DFT results

Formula, Symmetry, Case, Theory, Remark, Result
Si4CSn3, Pm, at 1 GPa, r2SCAN, -, volume 22 Å³ per atom
orthorhombic Hf3N2O3, Cmcm, "+2.25% uniaxial strain along [001], other dimensions held", r2SCAN, -, mean distance to the nearest neighbour 2.086 Å; shortest distance from O to its first shell of neighbours 2.063 Å; longest distance from O to its first shell of neighbours 2.348 Å
InGaAlP3, Cm, -, PET-OMAD-S+D3(BJ) (machine-learned potential), -, lowest optical phonon at the zone centre (negative if imaginary) 71.26 cm⁻¹
trigonal Cd3S2Se, P-3m1, "+1.5% biaxial strain in the (10-10) plane, other dimensions held", PBEsol+SOC, -, density of states at the Fermi level 0.097 states/eV per atom
Ni3Cu3Sn2, Pm, -, MACE-MPA-0 (machine-learned potential), -, shear modulus (Hill average) 48.22 GPa; Young's modulus (Hill average) 129.3 GPa
monoclinic Cd5MgTe6, C2/m, -, PET-MAD-S 1.6 (machine-learned potential), -, formation energy -0.5 eV per atom
tetragonal ordered CsSn0.5Ge0.5I3, P4/m, -2% uniaxial strain along [001], PBE, -, volume 46 Å³ per atom
tetragonal Ca2AlTaO6, P4/mmm, -, PBE, -, mean electron effective mass 0.42 electron masses
Mg6HgSn, P4/mmm, -, r2SCAN+rVV10, doubtful: it includes the strain energy of another functional's geometry, formation energy -0.1 eV per atom
rhombohedral HgRuP2, R3m, -, r2SCAN, -, density 7.297 g/cm³; mean distance to the nearest neighbour 2.293 Å; lattice constant a 3.837 Å; lattice constant c 19.47 Å; mean distance from the Hg site to its 4 nearest neighbours 2.554 Å
SiO2, Ima2, "+1.5% biaxial strain in the (001) plane, other dimensions held", non-SCC DFTB (tight binding), -, "energy relative to the unstrained cell 3.317 meV/atom; mean in-plane stress, positive in tension 2.112 GPa"
ZrTiTe4, -, sheet, LDA, -, work function 5.1 eV
cubic CdAs, F-43m, -, PBE, -, density of states within about 0.2 eV of the Fermi level 0.854 states/eV per atom; mean Fermi velocity 5.411 10⁵ m/s; energy relative to the Pbca structure 262.8 meV/atom
cubic ordered Sn0.125Si0.875, P-43m, +0.5% biaxial strain in the (001) plane, PET-OMAD-S (machine-learned potential), -, volume 22 Å³ per atom
monoclinic ZrPtS4, C2/m, -, LDA, doubtful, hole mass (harmonic mean over directions) 0.664 m_e
cubic osmium(VI) oxide (OsO3), Pm-3m, -, PET-OMAD-S (machine-learned potential), -, lowest optical phonon at the zone centre (negative if imaginary) 323.7 cm⁻¹